Computed values

C_Si near the 4H-SiC(1-100)/SiO2 interface, z = 0.3 Å into a-SiO2 (z = 0 at interface 1), bonding neighbors: 1 C, 3 O; TASK (remark: one site in one model; one charge is only metastable; the same calculation in HSE06 missed its lab check); transition level above valence band of 4H-SiC (+1/0): -0.70 eV